Simulation summary

DFT-HSE06 gives an Os-for-Al substitution in AlN (charge +3, spin 1, about C3v symmetry, nucleus: N with 4 Al at 1.87 to 1.98 Å, 2.91 Å from the atom with the most spin) a nitrogen-14 hyperfine interaction tensor eigenvalue closest to zero of -1.04 MHz, a principal component of A(¹⁴N) with the second-largest magnitude of -1.04 MHz, an A(¹⁴N) principal value (largest in magnitude) of -1.06 MHz and a part of the ¹⁴N hyperfine constant a_iso due to core-electron spin polarization of 0.21 MHz.
DFT-HSE06 gives Nb on Ga's site in wurtzite GaN (P63mc) (charge 0, spin 1, about C3v symmetry, nucleus: N with 3 Ga at 1.93 to 1.94 Å and 1 Nb at 2.07 Å, 2.07 Å from the atom with the most spin, mean of 3 alike) a nitrogen-14 hyperfine interaction tensor eigenvalue closest to zero of -1.25 MHz, a principal component of A(¹⁴N) with the second-largest magnitude of -2.89 MHz, an A(¹⁴N) principal value (largest in magnitude) of -3.57 MHz and a part of the ¹⁴N hyperfine constant a_iso due to core-electron spin polarization of -0.06 MHz.